With rev-vdW-DF2, we obtain for the N2H4 + I → NH2NH + HI reaction with all species adsorbed on Hf/N-terminated HfN(100) (remark: this method missed its lab check; freeing the products takes more than this barrier; a lower minimum lies just before the saddle; probably too high; no saddle, and the path may rise further; a reactant or product has no intact minimum) an E_max(proposed path) − ΣE(separately adsorbed reactants) of 1.67 eV. Calculations on the Ti(CH3)Cl3 + H → Ti(CH3)Cl2 + HCl reaction with all species adsorbed on Si/Ti-terminated Ti5Si3(0001) with optB88-vdW//rev-vdW-DF2 (remark: the same calculation in rev-vdW-DF2 missed its lab check; the program warned about an electronic state; probably too high; no saddle, and the path may rise further) yield an E_max(proposed path) − ΣE(separately adsorbed reactants) of 3.51 eV.